α-cristobalite SiO2(101) surface with 4.9 single silanol groups per nm², band of the O-H stretch of hydrogen-bonded OH bonded to Si (one mode per cell) at the reacting site before the step O-MoCl4* + H2O → O-MoCl3(OH)* + HCl (earlier: MoCl5 binds at O-H and loses Cl as HCl), slab model with a cell area of 1.6 nm² by r2SCAN+rVV10 → mean length of the stretching bonds 0.969 Å, Cartesian force constant between the bond's two atoms (along the bond) 45.4 eV/Å², hydrogen-bond length from H to Cl 2.28 Å
adsorbed H2O2 on bare Ni(111), coverage 1.20 × 10¹⁴ cm⁻², molecular state by rev-vdW-DF2 (remark: at best metastable, as a reacted form is lower in r2SCAN+rVV10) → shortest bond from adsorbate O to surface Ni 2.06 Å
reaction MoO2(acac)2* → MoO2(acac)* + acac* on Mo(110) precovered with 9.1 CO per nm², 1.75 nm² cell, acac: acetylacetonate by harmonic transition-state theory on r2SCAN+rVV10//rev-vdW-DF2 (remark: the same calculation in rev-vdW-DF2 missed its lab check on clean surfaces' barriers; DFT didn't follow the whole path; may be too fast, as any rise to the separated fragments isn't counted) → log10 of the forward rate constant in s⁻¹ (200 °C) -2.8, log10 of the forward rate constant in s⁻¹ (300 °C) 0.1, log10 of the forward rate constant in s⁻¹ (400 °C) 2.1, log10 of the reaction probability per collision from the gas (300 °C, if the layer doesn't block it) 0.0
dimolybdenum carbide in Pbcn, germanium diffusing by the vacancy mechanism, substituting for Mo, with an Mo vacancy partner, cell setting a < c < b by optB86b-vdW on r2SCAN geometries (remark: not checked against measurements; activation energies built on it missed their lab check) → migration barrier (along [001]) 3.42 eV, upper bound on the migration barrier (within the (010) plane) 3.45 eV, upper bound on the migration barrier (in all three dimensions) 3.49 eV, top of the highest hop in which the guest moves (above the lowest guest-vacancy pair) 3.45 eV
interstitial H near the interface of Al2O3 on 4H-SiC(0001), 2.4 Å into the amorphous Al2O3 from interface 2, the C face, (000-1), of 4H-SiC against Al2O3, bonded to 1 O at charge +1, bonded to 2 Al at charge -1 by HSE06 (remark: one site in one model; one charge is only metastable; the H stays a proton, with its electrons on the stack's own atoms; its depth differs with its charge; this method missed its lab check) → transition level above valence band of amorphous Al2O3 (0/-1) 1.90 eV, transition level below conduction band of amorphous Al2O3 (0/-1) 3.54 eV
amorphous InZnO_x (In/Zn = 1/1), Zn atom (bonded to 4 O at 1.95 to 2.07 Å) (the higher in coupling of 2 such), pristine, quenched model 5 by r2SCAN with semicore states (remark: such values missed their lab check; a learned potential made the glass) → quadrupole coupling C_Q of ⁶⁷Zn -17.7 MHz
the reaction MoO2Br2* → MoO2Br* + Br* on Si-terminated tetragonal MoSi2(112) precovered with 6.5 Br per nm², 1.24 nm² cell by harmonic transition-state theory on RPBE//rev-vdW-DF2 (remark: the layer has a lower arrangement that the search missed; the surface itself rearranges; no saddle, and the path may rise further; may be too fast, as any rise to the separated fragments isn't counted) → log10 of the reaction probability per collision from the gas (300 °C, if the layer doesn't block it) -20.6
carbon in Fd-3m, (310) surface, 18.0 Å slab, relaxed in the 1×1 cell, a cut that shares one atomic plane's atoms between the two sides, for the outermost C atom by r2SCAN → outward displacement from the bulk site -0.35 Å, lateral displacement from the bulk site 0.49 Å, Bader charge 0.00 e, shortest C-C distance 1.411 Å
initially clean TiN(100) with 8.4 F atoms added per nm², recoil ejection of TiF from the surface, single trajectory, recoil energy 10.97 eV, whole TiF group kicked along the outward surface normal, 5 Ti–N bonds to the surface, group's Ti atom 1.77 Å below the topmost atom, 0.71 nm² cell, 0 K by r2SCAN molecular dynamics → force pulling the TiF back (at 9.38 fs) 2.61 eV/Å, force pulling the TiF back (at 19.57 fs) 3.81 eV/Å, force pulling the TiF back (at 30.59 fs) 3.83 eV/Å, force pulling the TiF back (at 43.28 fs) 1.72 eV/Å, force pulling the TiF back (at 55.18 fs) 1.11 eV/Å, force pulling the TiF back (at 70.03 fs) 0.88 eV/Å
reaction Cu(iPr-amd)* → Cu(CH3CH(CH3)NC(CH3)NC(CH3)CH3)* + H* on Al/Cu-terminated θ-CuAl2(101), iPr-amd: N,N'-diisopropylacetamidinate by r2SCAN+rVV10//rev-vdW-DF2 (remark: the same calculation in rev-vdW-DF2 missed its lab check) → activation barrier from the adsorbed reactant 1.49 eV, energy of the transition state relative to the gas-phase reactant -3.65 eV
gaseous IrCp(chd), name: (1,3-cyclohexadiene)(cyclopentadienyl)iridium by binary-encounter-Bethe (BEB) theory on G0W0 levels//ωB97X-D3(BJ) (remark: not checked against measurements) → total electron-impact ionization cross section at 8 eV 0.196 Å², total electron-impact ionization cross section at 10 eV 1.88 Å², total electron-impact ionization cross section at 12 eV 4.19 Å², total electron-impact ionization cross section at 15 eV 8.63 Å², total electron-impact ionization cross section at 20 eV 16.4 Å², total electron-impact ionization cross section at 30 eV 27.2 Å²
α-quartz GeO2 in P3121, Al on Ge's site next to a vacancy of O, in its lowest form at each charge by DD-r2SCAN (remark: the pair may not be bound; not checked against measurements) → transition level above valence band (0/-1) 4.93 eV, pressure coefficient of the transition level's height above the valence band (0/-1) -30 meV/GPa, pressure coefficient of the transition level's depth below the conduction band (0/-1) 77 meV/GPa
gallium nitride in P6_3mc, interstitial lithium at an a-type threading edge dislocation (TED), Burgers vector 1/3⟨11-20⟩, line along [0001], glide plane (1-100), core structure: 8 ring, one defect per 10.4 Å of line by r2SCAN (remark: not checked against measurements) → transition level above the bulk valence band (+1/0, at the core) 1.58 eV, transition level above the bulk valence band (0/-1, at the core) 1.66 eV
AlTi2N in P6_3/mmc, V_Al–B complex, B adjacent to 6 Al and 6 Ti, including the cost of creating the vacancy, alpha-rhombohedral boron as B source, elemental reservoir for the removed Al by PBEsol on rescaled r2SCAN geometries (remark: not checked against measurements) → solution energy (without zero-point energy) 2.23 eV
adsorbed CF2 on bare Nb(110), coverage 0.81 × 10¹⁴ cm⁻², molecular state by rev-vdW-DF2 (remark: at best metastable, as a reacted form is lower in r2SCAN+rVV10) → shortest bond from adsorbate C to surface Nb 2.14 Å
reaction Co(Cp)* + O* → Co(cyclo[CCHCHCHCH])* + OH* on Co(0001) by harmonic transition-state theory on RPBE//rev-vdW-DF2 (remark: an adsorbate's ring lies on the surface, and has nearly left its metal) → log10 of the backward rate constant in s⁻¹ (300 °C, per site at unit coverages) 8.9
4H-silicon carbide, molybdenum dopant on a silicon site, 4H polytype, charge -1, spin 3/2, on the quasi-cubic site of Si, about Cs symmetry, nucleus: Si with 4 C at 1.84 to 1.90 Å, 3.09 Å from the atom with the most spin, mean of 2 alike by PBEsol on HSE06 geometries → net spin on the atom (in its Voronoi cell) 0.060 electrons
untwisted (0°) GaSe bilayer with AbbA BccB interlayer registry, biaxial strain ε = +4%, site order: bottom to top, uppercase = anion by optB86b-vdW (remark: not checked against measurements) → electrostatic potential step (vacuum above minus below) -13.0 mV, interlayer shear mode of rigid layers 14.7 cm-1, interlayer breathing mode of rigid layers 25.8 cm-1, mean electrostatic potential at the upper layer's atoms minus the lower's -15.1 mV
monoclinic ZrO2 in P21/c, In on Zr's site, charge +1, spin 1, about C1 symmetry, nucleus: O with 3 Zr at 2.04 to 2.22 Å, 2.84 Å from the atom with the most spin by HSE06 (remark: a lower, rearranged state exists) → net p spin on the atom (in its PAW sphere) 0.030 electrons
CuAu-I ordered In0.5Ga0.5As, tantalum dopant on a gallium site, M_tot = 0 μ_B at q = +2, M_tot = 1 μ_B at q = +1 by HISS (remark: such barriers missed their lab check, and real ones can be far lower) → classical capture barrier from the configuration-coordinate curves (electron capture at charge +2) 0.81 eV, Marcus capture barrier (electron capture at charge +2) 0.76 eV, classical capture barrier from the configuration-coordinate curves (hole capture at charge +1) 0.00 eV, Marcus capture barrier (hole capture at charge +1) 0.00 eV
Si0.5Ge0.5(100) 2×1 with a single Cl bonded to each dimer atom, etch step (*Si)GeCl3 + Cl(g) → *Si• + GeCl4(g) (Cl• breaking the last Ge-Si back bond, from the Ge side; once the site has reacted with 2 Cl2), one Ge at the site coordinated before the step to Cl at 2.17, 2.18 and 2.19 Å and Si at 2.53 Å, 1.22 nm² simulation cell by rev-vdW-DF2//r2SCAN+rVV10 (remark: not checked against measurements; includes the strain of a crowded layer; one random arrangement of the alloy; without the halogen atom's spin-orbit coupling) → adsorption energy before reaction (negative if bound) -0.45 eV, reaction energy (from the separated reactants to the separated products) -3.55 eV, reaction energy (from the separated reactants to the adsorbed products, before desorption) -3.88 eV
amorphous GaZnO_x (Ga/Zn = 1/1), Ga atom (bonded to 4 O; 2.86 Å from the defect) at an O vacancy with one H 2.5 Å away (charge -1; as H on metal; the missing O was bonded to 1 Ga and 2 Zn; the metals nearest to the vacant site are Ga at 1.6 Å, Zn at 1.7 Å, Zn at 2.2 Å, Ga at 2.9 Å and Ga at 3.3 Å) by HSE06 on r2SCAN geometries (remark: such values missed their lab check; a learned potential made the glass; metals trap two of the electrons; the sign means little, as η is near 1) → quadrupole coupling C_Q of ⁷¹Ga 23.1 MHz
bixbyite indium oxide, iridium dopant on an indium site, charge +1, spin 1/2, on the In site with 6 O at a mean 2.18 Å, about Ci symmetry, nucleus: O with 4 In at 2.11 to 2.24 Å, 4.07 Å from the atom with the most spin, mean of 2 alike by HSE06 → principal ¹⁷O hyperfine value (smallest in size) -2.58 MHz, principal ¹⁷O hyperfine value (middle in size) -2.74 MHz, principal ¹⁷O hyperfine value (largest in size) -8.22 MHz, core-polarization part of the isotropic ¹⁷O hyperfine coupling 1.47 MHz
hydrogenated amorphous silicon, with 10% H (modelled as H12Si108), reaction Si-H + HBr → Si-Br + H2 of one molecule with one Si-H bond, at one 1.5 Å bond picked for a low product, with the attacked Si bonded to 1 H and 3 Si, and the leaving H to 1 Si by PBE0-D3(BJ) on r2SCAN+rVV10 geometries (remark: not checked against measurements; a learned potential made the glass; some cells of the glass have a lower form) → energy of the molecule beside the bond before it reacts (relative to the free gas and the empty glass) 0.09 eV
hexagonal lanthanum oxide, cobalt dopant on a lanthanum site, M_tot = 6 μ_B at q = +2, M_tot = 5 μ_B at q = +1 by HSE06 (remark: the same atoms are lower as another defect; the spin is unsure; the host also self-traps holes; from an extrapolated curve; such barriers missed their lab check, and real ones can be far lower) → classical capture barrier from the configuration-coordinate curves (hole capture at charge +1) 0.04 eV, Marcus capture barrier (hole capture at charge +1) 0.05 eV
interstitially incorporated Zn in amorphous ZrSiO4, EF − E_VBM = Eg/2 by DD-PBE0 on r2SCAN geometries (remark: not checked against measurements; a learned potential made the glass) → most stable charge state 2 e
amorphous In-Ga-Zn oxide (In:Ga:Zn = 4:2:3), O atom (bonded to 1 In and 3 Zn; 3.74 Å from the defect) at an O vacancy with one H 3.7 Å away (charge -1; as H on metal; the missing O was bonded to 1 In, 1 Ga and 2 Zn; the metals nearest to the vacant site are Zn at 1.6 Å, In at 2.0 Å, In at 2.2 Å, Zn at 2.3 Å and Ga at 3.0 Å) by r2SCAN (remark: such values missed their lab check; a learned potential made the glass; it may ionize in a larger cell; metals trap two of the electrons, and in HSE06 such forms are almost never as stable as charge +1) → quadrupole coupling C_Q of ¹⁷O -3.32 MHz, field-gradient asymmetry η 0.57
amorphous InGaZn4O7 with an amorphous Al2O3 overlayer, added W atom (bonded to 6 O at 1.77 to 2.12 Å; 2.7 Å into the amorphous InGaZn4O7 from the interface) at W on Zn's site with added H (charge +5; 1.9 Å into the amorphous InGaZn4O7 from the interface) in a stack by r2SCAN ΔSCF on HSE06 geometries (remark: atoms' shifts narrowly missed their lab check; one small model of the interface; includes a wider rearrangement of the stack; an unsure alignment) → core-level W 4f7/2 binding energy (from the valence band maximum of amorphous InGaZn4O7, calibrated to one measured line) 33.94 eV
amorphous Ga-Zn oxide (Ga:Zn = 1:2), O atom (bonded to 2 Ga and 2 Zn at 1.88 to 2.11 Å), defect-free, quenched sample 4 by LAK on r2SCAN geometries (remark: such values missed their lab check; a learned potential made the glass) → quadrupole coupling C_Q of ¹⁷O -3.15 MHz
OsAl in Pm-3m, Re on Al's site, rich limits set by the pure elements or spontaneous vacancies, ignoring other compounds by r2SCAN (remark: not checked against measurements) → solution energy (Os-rich, Re from bulk Re) -0.05 eV, solution energy (Al-rich, Re from bulk Re) 0.83 eV
bulk SnF4 in I4/mmm, etch reaction SnF4(s) + CF3COOH(g) → SnF3(CF3COO)(g) + HF(g) by RPBE//r2SCAN+rVV10 (remark: only r2SCAN+rVV10 has a lab check's verdict) → overall reaction energy per atom removed 0.41 eV
clean (110) surface of AlSb, reaction AsH2C(CH3)3(g) → AsHC(CH3)3* + H* (dissociative adsorption; AsHC(CH3)3 goes to the Al atom and H to the Sb atom) at two bonded surface atoms (bare Al and bare Sb), 1.61 nm² simulation cell by transition-state theory on ωB97M-V//r2SCAN+rVV10 (remark: r2SCAN+rVV10 missed its lab check on barriers) → log10 of the rate constant of crossing the barrier in s⁻¹ (from the adsorbed state, 400 °C) 1.7, log10 of the rate constant of crossing the barrier in s⁻¹ (from the adsorbed state, 550 °C) 3.8, log10 of the rate constant of crossing the barrier in s⁻¹ (from the adsorbed state, 700 °C) 5.2